r²SCAN gives K2Cu2GeS4 [P2/c] a bulk modulus of 37 GPa.
r²SCAN predicts that HoCr₂Al₂₀ [Fd3̄m] has a bulk modulus of 92 GPa.
r2SCAN+rVV10 gives Ra₂NH [P3̄m1] a bulk modulus of 32 GPa.
r²SCAN predicts that Dy₂Pd₂Pb [P4/mbm] has a bulk modulus of 92 GPa.
r2SCAN+rVV10 predicts that AgGa₂Se₄ [P4̄2m] has a bulk modulus of 43 GPa.
r²SCAN gives Y4Pd2Ga5 [P2/m] a bulk modulus of 78 GPa.
r²SCAN gives PtCuAgAu [P4mm] a bulk modulus of 163 GPa.
In experiments on TlS (I4/mcm), the bulk modulus is 29 GPa (TlSe type (TlS I), polycrystal, 298 K, high-pressure X-ray diffraction). r2SCAN+rVV10 gives tetragonal thallium monosulfide [I4/mcm] a bulk modulus of 34 GPa.